Formula, Case, Functional, Remark, Harmonic free energy of adsorption at 10 Pa (200 °C) [eV], Harmonic free energy of adsorption at 10 Pa (300 °C) [eV], Harmonic free energy of adsorption at 10 Pa (400 °C) [eV]
NiI2/Ni(111), -, rev-vdW-DF2, this method missed its lab check on binding energies, -2.80, -2.53, -2.26
MoOF4/Mo(111), -, RPBE//rev-vdW-DF2, "the same calculation in rev-vdW-DF2 missed its lab check on binding energies; some starts fell apart, so it may be short-lived", -1.82, -1.54, -1.26
adsorbed Br atom on Si-terminated t-MoSi2(112), -, r2SCAN+rVV10//rev-vdW-DF2, the same calculation in rev-vdW-DF2 missed its lab check on binding energies, -2.39, -2.19, -1.99
CH3/Rh(111), -, RPBE//rev-vdW-DF2, the same calculation in rev-vdW-DF2 missed its lab check on binding energies, -0.22, 0.02, 0.26
Ir(EtCp)(chd) adsorbed on Ir(111), "chd: 1,3-cyclohexadiene", r2SCAN+rVV10//rev-vdW-DF2, the same calculation in rev-vdW-DF2 missed its lab check on binding energies, -0.30, 0.00, 0.30
CH2CCH2/Ru(10-11), -, rev-vdW-DF2, this method missed its lab check on binding energies, -1.65, -1.38, -1.11
Ru(dmbd)(CO)3 adsorbed on Al-terminated RuAl(100), "dmbd: 2,3-dimethylbutadiene", r2SCAN+rVV10//rev-vdW-DF2, the same calculation in rev-vdW-DF2 missed its lab check on binding energies, 0.29, 0.61, 0.93
CoH(PF3)4/Co(0001), -, optB88-vdW//rev-vdW-DF2, the same calculation in rev-vdW-DF2 missed its lab check on binding energies, 0.59, 0.86, 1.13
W((CH3)3CN)2(N(CH3)2)2 adsorbed on W(110), -, r2SCAN+rVV10//rev-vdW-DF2, the same calculation in rev-vdW-DF2 missed its lab check on binding energies, -3.34, -2.94, -2.54
adsorbed Al(CH3)Br2 on Al-terminated Al3Ta(110), -, rev-vdW-DF2, this method missed its lab check on binding energies, -0.75, -0.48, -0.22
CpH adsorbed on Al/Co-terminated CoAl(110), -, optB88-vdW//rev-vdW-DF2, the same calculation in rev-vdW-DF2 missed its lab check on binding energies, -0.42, -0.14, 0.14
Al(CH3)2F adsorbed on Al-terminated γ-TiAl(110), -, r2SCAN+rVV10//rev-vdW-DF2, the same calculation in rev-vdW-DF2 missed its lab check on binding energies; the slab's lower magnetic state isn't used, -0.27, 0.01, 0.29
SiClF3 adsorbed on Ni-terminated δ-Ni2Si(100) (axes b < a < c), -, r2SCAN+rVV10//rev-vdW-DF2, the same calculation in rev-vdW-DF2 missed its lab check on binding energies, 0.53, 0.77, 1.00
RuCp2 adsorbed on Ru/Si-terminated CsCl-type RuSi(110), -, rev-vdW-DF2, this method missed its lab check on binding energies, 0.63, 0.87, 1.11
adsorbed CH3NCH2 on Al-terminated Al3Ti(110), -, rev-vdW-DF2, this method missed its lab check on binding energies, 0.01, 0.29, 0.56
H2 adsorbed on the Al/Ir-terminated IrAl(110) surface, -, optB88-vdW//rev-vdW-DF2, the same calculation in rev-vdW-DF2 missed its lab check on binding energies, 0.64, 0.77, 0.90